{"formula": "TaTi3C2N2", "sg": "P4/mmm", "xc": "rev-vdW-DF2", "remark": "doubtful: it includes the strain energy of another functional's geometry", "enthalpy of formation [eV atom⁻¹]": -1.45}
{"formula": "AuAsCO", "sg": "#11", "xc": "rVV10", "enthalpy of formation [eV atom⁻¹]": -0.11}